Computed values

Task: estimate the TASK result for an O vacancy with added Cl near the interface of nitrided SiO2 on the polar faces of 4H-SiC (nitrided SiO2/4H-SiC(0001) Si-face interface 1, 0.9 Å into the amorphous SiO2) (remark: one site in one model; the same calculation in HSE06 missed its lab check).
Answer: transition level above valence band of 4H-SiC (+1/0) 2.33 eV